Simulation summary

o-HfO2 (Pca2_1, orthorhombic), N-C pair (N_O–C_O), charge 0, spin 1/2, on the O site with 4 Hf at a mean 2.18 Å and the O site with 4 Hf at a mean 2.18 Å, about C1 symmetry / PBEsol on HSE06 geometries (remark: the electron may be partly the host's own) / total spin-up minus spin-down population of the C atoms 0.49 electrons / total spin-up minus spin-down population of the Hf atoms 0.19 electrons / total spin-up minus spin-down population of the N atoms 0.16 electrons / total spin-up minus spin-down population of the O atoms 0.17 electrons
unsupported thin film of zincblende GaN (F-43m) cut parallel to (110), 10 cation layers thick, indexed on a 4.5 × 4.5 × 4.5 Å cell, 2×2 cell, with 6 H2O taken up on each face per 57 Å² cell / r2SCAN on r2SCAN+rVV10 geometries (remark: not checked against measurements) / formation energy from bulk wurtzite (P63mc) and free H2O molecules at 0 K -182.0 meV per cation / parent bulk energy referenced to wurtzite (P63mc) 13.8 meV per cation
SiH2(NEt2)2 adsorbed on α-cristobalite SiO2(101) with 4.9 F per nm², coverage 0.61 per nm², intact / r2SCAN+rVV10 / closest nonbonded contact between adsorbate H and surface Si 2.97 Å
thermal ALD of Cu on Cu(111) from [Cu(Me-amd)]2, then Al(CH3)3, doses: 10 Pa for 2 s then 100 Pa for 10 s, with 5 s purges, Me-amd: N,N'-dimethylacetamidinate / a mean-field microkinetic model on optB88-vdW//rev-vdW-DF2 (worse than guessing on published processes) (remark: this model missed its lab check; the precursor already loosens a ligand as it lands; the model has no sink for the precursor's carbon, so any that stays limits growth; unlimited, CVD-like growth from an endless supply of gas, with solid Cu3Al favoured) / net growth per cycle (GPC) of Cu at 300 °C 5600 atoms/nm²
(0001) face of hexagonal-phase La2O3 after hydroxylation, with OH at an areal density of 10.0 nm⁻², O atom (in C8H20N2OTa; bonded to H and Ta; accepting an H bond from O) of the adsorbed product of the step O-Ta(NtBu)(NEt2)2* + H2O → O-Ta(NtBu)(NEt2)(OH)* + HNEt2 (earlier: Ta(NtBu)(NEt2)3 binds at O-H and loses NEt2 as HNEt2), coverage 0.83 per nm² / HSE06 ΔSCF on r2SCAN+rVV10 geometries (remark: not checked against measurements; one of several forms of this termination; the surface is metastable, as it has a lower form; the product may have lower forms; a little less sure, as it converged slowly) / EB(O 1s) − EB(O 1s of O bonded to 2 H in gas-phase H2O) -4.56 eV
aqueous conversion of [NiBr2(H2O)4] (octahedral, triplet) to [NiBr2(H2O)3] (square pyramidal, triplet), balanced by liquid water / r2SCAN-D4/SMD//B3LYP-D4 with no outer waters (remark: not checked against measurements) / standard free energy change ΔG° at 25 °C 21.0 kJ mol⁻¹
amorphous In-Ga-Zn-O (In:Ga:Zn = 2:2:1), O atom (neighbours Ga at 1.81 Å (which has 4 O), Zn at 2.00 Å (5 O), In at 2.15 Å (6 O), In at 2.51 Å (6 O)), defect-free, quenched sample 8, 1 eV broadening, energy scale calibrated to ZnO's measured peak / r2SCAN with a full core hole (remark: such values missed their lab check; a learned potential made the glass) / oxygen K-edge XAS onset (0.25 Mb cross-section threshold) 532.09 eV / O K-edge XAS centroid (528–548 eV) 538.73 eV / location of the 1st of 3 maxima in the O K-edge absorption cross-section 534.5 eV / O K-edge XAS peak position (peak 2 of 3) 538.4 eV / O K-edge absorption peak energy (3rd of 3 peaks) 542.0 eV
amorphous In-Ga-Zn-O (In:Ga:Zn = 1:3:6), Zn atom (with a share of the trapped electrons; neighbours O at 1.91 and 1.91 Å; nearest metal Ga at 2.45 Å; 1.52 Å from the defect) at an O vacancy (charge 0; the missing O was bonded to 1 Ga and 3 Zn; nearest metals Zn at 1.5 Å, Ga at 1.6 Å, Zn at 2.0 Å, Zn at 2.7 Å and Zn at 3.5 Å) / r2SCAN ΔSCF (remark: not checked against measurements; a learned potential made the glass) / Zn 2p core-level shift (CLS) from the mean Zn binding energy in the pristine film 0.20 eV
CoSi2 (Fm-3m, cubic), decohesion at a (111) layer of arsenic atoms substituting for silicon, fluorite-type structure, 2.05 As per nm² or 1 per 4 primitive cells of the plane, neutral cell, cut between atomic planes 1.53 Å apart, with Si outermost on both sides / PBEsol on rescaled r2SCAN geometries (remark: not checked against measurements) / change in rigid work of separation per As atom relative to the pure crystal -1.31 eV / σ_max of the rigid traction–separation curve (estimated at the r²SCAN peak position) 26.1 GPa / relative change in cohesive strength vs. the pure crystal (estimated at the r2SCAN peak-stress separation) -10.5 %
MgO, Ti at the Mg position (Ti_Mg), charge 0, spin 1, about C2h symmetry, nucleus: Ti with 6 O at 2.14 to 2.19 Å, part of the defect and with the most spin / r2SCAN on HSE06 geometries (remark: not checked against measurements) / ⁴⁷Ti QCC -36.4 MHz
reaction Ir(C2H4)2(Cp)* + O* → Ir(cyclo[CCHCHCHCH])(C2H4)2* + OH* on Ir(111) / harmonic transition-state theory on optB88-vdW//rev-vdW-DF2 (remark: the same calculation in rev-vdW-DF2 missed its lab check on barriers; an adsorbate's ring lies on the surface, and has nearly left its metal; a lower path, on which other bonds change too, may exist) / log10 of the backward rate constant in site⁻¹ s⁻¹ at 300 °C and unit coverages -11.7
pristine (10-10)-oriented slab of wurtzite-phase ZnO, surface O atom (bonded to 3 Zn, and to Zr of the adsorbate; 0.3 Å above the adsorbate-free surface's top heavy atom) beside the adsorbed product of the step Zr(NMe2)4 → Zr(NMe2)3* + NMe2*, coverage 0.75 per nm² / PBEsol ΔSCF on r2SCAN+rVV10 geometries (remark: its lab check passed, but had no case like this; the product may have lower forms) / O 1s binding energy (referenced to the vacuum level of the adsorbate-free surface, calibrated to one measured line) 535.81 eV / O 1s binding energy shift relative to the substrate peak 0.20 eV
ordered Hf0.5Zr0.5O2 (Pc, monoclinic), Sc-N pair (Sc_Hf–N_O), polar orthorhombic phase, Hf and Zr in alternate (001) planes, charge 0, at a 3-fold site of O, C1 symmetry / HSE06 at r2SCAN's lattice / N-O bond distance at the defect site 1.487 Å
rhombohedral LaAlO3 (R-3c), Mg on Al's site next to a vacancy of O, in its lowest form at each charge / HSE06 (remark: rough, as the host's stress is far from linear; not checked against measurements) / change in defect formation energy at -1.5% volumetric strain under hydrostatic deformation, charge state -1, Fermi level at the VBM 90 meV / change in defect formation energy at +1.5% volumetric strain under hydrostatic deformation, charge state -1, Fermi level at the VBM -99 meV / change in defect formation energy at +2% biaxial strain in the (001) plane for charge state -1, with the Fermi level at the VBM -326 meV / formation energy at -1% strain under [100] uniaxial stress relative to the unstrained crystal, charge state -1, energetically most favourable orientation, Fermi level at the valence band maximum -87 meV / formation energy at +1% strain under [100] uniaxial stress relative to the unstrained crystal, charge state -1, energetically most favourable orientation, Fermi level at the valence band maximum -100 meV
AlN(0001) after 6.0 HF per nm² adsorb on a surface having three Al–OH and one Al–H2O per four top-layer Al atoms, 1.00 nm² cell / r2SCAN+rVV10 (remark: a rebuilt layer, which a real surface needn't reach; the polar slab has an unscreened field; the starting surface has a lower form) / ⟨q_Bader⟩ before modification, lifted surface Al bonded to 2 added F 2.52 e / mean net Bader charge after modification, lifted surface Al atoms bonded to 2 added F atoms 2.62 e
amorphous indium gallium oxide with an atomic In:Ga ratio of 1:2, Ga atom (bonded to 4 O; 2.94 Å from the defect) at interstitial H (charge -1; as H on metal; nearest metals Ga at 1.7 Å, In at 1.9 Å, In at 2.4 Å, Ga at 2.9 Å and Ga at 3.4 Å) / LAK on r2SCAN geometries (remark: such values missed their lab check; a learned potential made the glass; usually not the lowest form at this charge; the sign means little, as η is near 1) / ⁷¹Ga NMR quadrupolar coupling parameter C_Q 9.9 MHz
substitutional lithium on an tantalum site in a-Ru37Ta37N26, mean over sites / PBEsol on r2SCAN geometries (remark: not checked against measurements; a learned potential made the glass; other atoms move most in some hops; some hops end in hardly any well; only 2 sites gave a value; sites were chosen for an easy hop of the host's atom) / vacancy exchange barrier with a neighboring Ta vacancy 0.22 eV / difference in vacancy-mediated diffusion activation energy from Ta self-diffusion, taken as barrier difference less vacancy binding energy -1.23 eV
elementary step C2H5* → CH3* + CH2* on the Al-terminated D0₂₃-ZrAl3(110) slab / harmonic transition-state theory on rev-vdW-DF2 (remark: this method missed its lab check on barriers) / lg(k_fwd/s⁻¹) at 200 °C -4.9 / lg(k_fwd/s⁻¹) at 300 °C -1.7 / lg(k_fwd/s⁻¹) at 400 °C 0.5 / log10 of the backward rate constant in site⁻¹ s⁻¹ at 300 °C and unit coverages -5.3
clean Mo(110) surface, band of the bend of CH bonded to two C and Mo (the lower in wavenumber of 2 such; one mode per cell) at the reacting site before the step C5H5* → C5H4* + H* (earlier: Cp is adsorbed alone), 1.1 nm² cell / PBEsol (remark: not checked against measurements) / per-cell infrared absorption intensity for light polarized normal to the surface 7.1 km/mol
gaseous AlMe3(AsH3), name: (arsine)trimethylaluminium / binary-encounter-Bethe (BEB) theory on G0W0 levels//ωB97X-D3(BJ) (remark: this method missed its lab check) / maximum of the total ionization cross section σ_ion(E) for electron collisions 19.0 Å²
a-Si:H with 10 at.% H (H12Si108 model), reaction Si-Si + CH3OH → Si-OCH3 + H-Si of one molecule with one Si-Si bond, lowest found in a search over such bonds / r2SCAN on r2SCAN+rVV10 geometries (remark: the same calculation in r2SCAN+rVV10 missed its lab check on reaction energies; a learned potential made the glass; some cells of the glass have a lower form; includes a settling of the glass itself) / net reaction energy E_rxn (reference: molecule in vacuum and empty glass matrix, negative values favorable) -1.68 eV
aqueous etch step in which H3PO4 breaks the Si-N bond of SiF2-NH in silicon nitride modeled as the ring cluster SiF2NH(SiH2NH), 3 further explicit waters, etchant at 1 mol/L, associative path / ωB97M-V/SMD//B3LYP-D4 (remark: this method missed its lab check) / free energy of the fourth transition state (forming the Si–O bond) with respect to the isolated reactants at 25 °C -20.7 kJ mol⁻¹ / Gibbs free energy of the fourth intermediate (adduct) relative to the separated reactants at 25 °C -97.1 kJ mol⁻¹ / relative free energy ΔG of the Si–N bond-breaking transition state TS5 at 25 °C (separated reactants taken as zero) -85.1 kJ mol⁻¹ / Gibbs free energy change from the separated reactants to the product complex at 25 °C -92.0 kJ mol⁻¹
WSi2 (I4/mmm, tetragonal), He interstitial (He_i), most stable site, He next to 4 Si / r2SCAN / minimum He-Si distance 1.89 Å / distance from He to the nearest ideal Si lattice site 1.74 Å
hydroxylated α-Al2O3 (0001) with a bridging OH density of 15.3 nm⁻², reaction O-ZnEt* + H2O → O-Zn(OH)* + C2H6 (co-reactant's ligand exchange; following O-H* + ZnEt2 → O-ZnEt* + C2H6; the grafted Zn is bonded to one O and two OH of the surface), 1.37 nm² cell / r2SCAN+rVV10 (remark: the reference surface relaxed to a lower form) / zero-point energy correction to the activation barrier from the adsorbed state -0.14 eV / zero-point vibrational energy (ZPVE) correction to the transition state energy with respect to the isolated reactants -0.05 eV / ZPE correction to E_ads (before reaction) 0.09 eV / zero-point energy correction to the reaction energy (separated reactants to separated products) 0.06 eV